When Sb substituting for Bi in BiCrO3 in Pnma (1 in 8) is calculated with DFT-r2SCAN (remark: not the ground state; doubtful: the cell isn't fully relaxed), the total spin magnetic moment of the cell is 24 Bohr magnetons and the largest local magnetic moment (spin contribution) is 2.562 Bohr magnetons.
We ran DFT-PBEsol on the (100) facet of Hg1 S2 Zr1 in C2/c (t_film = 9.3 Å) and found that its nearest-neighbor distance averaged over all atoms is 2.633 Å, its film thickness measured between the outermost atomic centers is 7.570 Å and its minimum nearest-neighbour distance is 2.440 Å.
When a neutral missing S atom (next to 1 H) in H1 S2 Sb1 in P-1 (32-atom supercell, elemental reference states) is calculated with r2SCAN+D3(BJ), the formation enthalpy is 1.3 eV.
When the (11-20) facet of Al1 Cu1 Se2 in R3m (t_film = 7.9 Å) is calculated with DFT-r2SCAN, the nearest-neighbor distance averaged over all atoms is 2.350 Å, the film thickness measured between the outermost atomic centers is 6.946 Å and the minimum nearest-neighbour distance is 2.291 Å.
We ran HISS on the (11-20) surface of IrCo3Ni2 in P3m1 (6.4 Å film) and found that its work function is 4.2 eV.
When cubic FeZrF6 is calculated with OFR2, the density of electronic states g(E) within roughly 0.4 eV on either side of the Fermi level is 0.505 states/eV per atom, the spin polarisation in the vicinity of the Fermi level is -100 % and the largest local magnetic moment (spin contribution) is 3.702 Bohr magnetons.
We ran PET-OMat-S (machine-learned potential) on Al4 Pd3 Pt9 in Amm2 and found that its G_H is 67.99 GPa, its E_VRH is 182.9 GPa, its highest zone-center phonon frequency of the computed cell is 302.5 cm-1, its mixing enthalpy with respect to P4/mbm Pt3Al and P4/mbm Pd3Al is -4.814 meV atom⁻¹, its ν_H is 0.345 and its polycrystalline longitudinal sound velocity is 4.360 km s⁻¹.
We ran DFT-r2SCAN on the (10-10) facet of Ag1 Ga1 Sc1 in P-62m (t_film = 19.2 Å) and found that its work function is 3.9 eV.
When the (010) facet of Ag2 Hg1 S3 Si1 Te1 in Cm (t_film = 4.0 Å) is calculated with PET-MAD-S 1.6 (machine-learned potential), the γ_surf is 0.3 J/m2.
We ran DFT-PBEsol on ordered CdSe0.25S0.75 in P-43m and found that its calculated density is 5.060 g/cm^3, its nearest-neighbor distance averaged over all atoms is 2.544 Å, its a-axis lattice constant is 5.897 Å, its S–neighbour distance averaged over the 4 closest atoms is 2.534 Å and its Se–neighbour distance averaged over the 4 closest atoms is 2.615 Å.
We ran DFT-r2SCAN on S1 Sc1 Te1 in Cmcm and found that its density of electronic states g(E) within roughly 0.4 eV on either side of the Fermi level is 0.265 states/eV per atom.
When a neutral missing Pt atom (9-fold site) in La1 Pt3 Sb1 in I4mm (25-atom host supercell) is calculated with r2SCAN+SOC, the density of electronic states g(E) within roughly 0.4 eV on either side of the Fermi level is 0.539 states/eV per atom.